Simulation summary

HgCdTe2 (001) [P-4m2] [zincblende (100)]/MgTa2O6 (100) [P42/mnm] interface; r2SCAN+rVV10 with HSE06 band edges; valence offset (film less substrate): 3.39 eV; conduction offset (film less substrate): -0.62 eV
GaSb (110) [F-43m]/SrZrO3 (110) [Pm-3m] interface; r2SCAN+rVV10 with HSE06 band edges; valence offset (film less substrate): 3.91 eV; conduction offset (film less substrate): -0.33 eV
monolayer CdI2 stacked on monolayer HfSe2; r2SCAN+rVV10 with HSE06 band edges; electron barrier from the lower sheet into the upper: 1.186 eV
Pnma Co2Si(101) on P63/mmc YSF(0001); r2SCAN+rVV10 (remark: this method failed a lab check: work of separation); work of separation: 0.68 J/m²
SrTiO3 (100) [Pm-3m]/Cu2CdGeSe4 (001) [I-42m] interface; r2SCAN+rVV10 with HSE06 band edges; valence offset (film less substrate): -1.63 eV; conduction offset (film less substrate): 0.88 eV
W (100) [Im-3m]/AgYTe2 (001) [P-421m] junction; r2SCAN+rVV10 (remark: this method failed a lab check: work of separation); work of separation: 2.39 J/m²
La2O3 (01-11) [P-3m1]/BaZnOS (011) [Cmcm] junction; r2SCAN+rVV10; work of separation: 0.91 J/m²; shortest distance across: 2.02 Å; interface dipole: -0.38 eV
SiO2/Si(001) abrupt interface with As substituted for Si, 0.84×10¹⁴ cm⁻²; DFT-r2SCAN (remark: an idealized interface; this method failed its lab check); segregation energy (from the interior of Si): -0.19 eV
YB4 (100) [P4/mbm]/PdSe (100) [P42/mbc]; r2SCAN+rVV10 with HSE06 band edges (remark: this method failed a lab check: a barrier's change between two metals on one substrate); electron barrier: 0.14 eV; hole barrier: 0.77 eV
F-43m GaAs(110) on F-43m AlP(110); r2SCAN+rVV10 with dielectric-dependent hybrid r2SCAN band edges (remark: this method missed its lab check); conduction offset (film less substrate): 0.02 eV
MgO (100) [Fm-3m]/AlAs (110) [F-43m] interface; r2SCAN+rVV10 with HSE06 band edges; valence offset (film less substrate): -2.74 eV; conduction offset (film less substrate): 1.97 eV
ScPt3 (100) [Pm-3m]/BaTiO3 (100) [Amm2]; r2SCAN+rVV10 with HSE06 band edges (remark: this method failed a lab check: a barrier's change between two metals on one substrate); electron barrier: 0.42 eV; hole barrier: 3.09 eV
Tl3Ca in contact with amorphous Al2O3; r2SCAN with HSE06 band edges (remark: a learned potential made the glass; doubtful); hole barrier: 4.945 eV
Mo2N (100) [I41/amd]/MgB4 (100) [Pnma]; r2SCAN+rVV10 with HSE06 band edges (remark: this method failed a lab check: a barrier's change between two metals on one substrate); electron barrier: 0.97 eV; hole barrier: -0.30 eV
Pt (001)/wurtzite-type AlN (10−10); r2SCAN+rVV10 (remark: this method failed its lab check); work of separation: 3.03 J/m²; work of adhesion (at most twice the metal's surface energy): 3.03 J/m²; contact angle: 78 degrees
Cu2O (110) [Pn-3m]/Cu2CdSiTe4 (110) [I-42m] interface; r2SCAN+rVV10 with HSE06 band edges; valence offset (film less substrate): -0.38 eV; conduction offset (film less substrate): 0.43 eV
Pt in place of Ti at the interface of Ti5Si3(10-11) on Si(001), 0.56×10¹⁴ per cm²; DFT-r2SCAN (remark: another sort of site lies lower; a nearly equal site gives another shift; the contact is strongly strained; an idealized interface; this method failed its lab check); segregation energy (from the interior of Ti5Si3): 0.05 eV
TiAl3 (101) [I4/mmm]/NbO2 (101) [I41/a] junction; r2SCAN+rVV10 (remark: this method failed a lab check: work of separation); work of separation: 2.38 J/m²
ML BiOBr supported on Ti (0001); r2SCAN+rVV10 (remark: the sheet didn't stay whole); unrelaxed work of separation: 3.736 J/m²; spacing: 2.052 Å; work function of the contact: 4.756 eV; change of vacuum level on adding the sheet: 0.266 eV
Ge (110) contacted by Mo3Ge; DFT-r2SCAN; interface energy: 1.35 J/m²
Al2TiO5 (010) [Cmcm]/SrZrN2 (10-14) [R-3m] junction; r2SCAN+rVV10; work of separation: 1.42 J/m²; shortest distance across: 1.90 Å; interface dipole: 2.71 eV
Fm-3m Mg2Si(111) on Fm-3m SrCl2(111); r2SCAN+rVV10 with HSE06 band edges; valence offset (film less substrate): 5.59 eV; conduction offset (film less substrate): -0.52 eV
Cr (100) [Im-3m]/BaSb2O6 (11-20) [P-31m]; r2SCAN+rVV10 with HSE06 band edges (remark: this method failed a lab check: a barrier's change between two metals on one substrate); electron barrier: 0.89 eV; hole barrier: 3.98 eV
GaAs (110) contacted by TiC; DFT-r2SCAN; interface energy: 0.43 J/m²